Formula	Symmetry	System	Method	Result
CaAgCu4	F-43m	-	mTASK	density of states within about 0.4 eV of the Fermi level 0.355 states/eV per atom
Ti2ZnAl	P4/mmm, No. 123	V_Al×, cell size N_atoms = 32	DFT (PBEsol)	density of states within about 0.4 eV of the Fermi level 0.983 states/eV per atom
SrCuGe	P4/nmm, No. 129	-	r2SCAN-L	density of states within about 0.4 eV of the Fermi level 0.514 states/eV per atom
Mn3SiC	I4/mcm, No. 140	-	DFT (r2SCAN)	density of states within about 0.4 eV of the Fermi level 0.465 states/eV per atom; spin polarisation near the Fermi level -24.22 %; largest spin moment on one atom 3.213 μB
In2S	R-3m	neutral S vacancy, 24-atom cell	HSE12s	density of states within about 0.4 eV of the Fermi level 0.326 states/eV per atom
Ag2CuSnSe4	I-42m	neutral Se-on-Sn antisite, 32-atom cell	hybrid DFT (HSE06)	density of states within about 0.4 eV of the Fermi level 0.427 states/eV per atom
SrMg6Ge2	P4/mmm, No. 123	As_Ge, 1/8 substitution	MS-B86bl	density of states within about 0.4 eV of the Fermi level 0.332 states/eV per atom
MgLa2Ge2	P4/mbm	neutral La-on-Mg antisite, 30-atom cell	vdW-DF	density of states within about 0.4 eV of the Fermi level 0.505 states/eV per atom
ScFe4Si2	P42/mnm, No. 136	-	DFT (r2SCAN)	density of states within about 0.4 eV of the Fermi level 0.743 states/eV per atom; spin polarisation near the Fermi level -15.41 %; largest spin moment on one atom 1.923 μB
TiV2WSi8	P2, No. 3	-	HISS+SOC	density of states within about 0.4 eV of the Fermi level 0.233 states/eV per atom
CuNiO2	P63/mmc, No. 194	-	vdW-DF-C09	density of states within about 0.4 eV of the Fermi level 0.522 states/eV per atom; spin polarisation near the Fermi level 63.53 %; largest spin moment on one atom 0.730 μB
FeZn3	I4/mmm, No. 139	-	DFT (r2SCAN)	density of states within about 0.4 eV of the Fermi level 0.490 states/eV per atom; spin polarisation near the Fermi level -46.30 %; largest spin moment on one atom 2.516 μB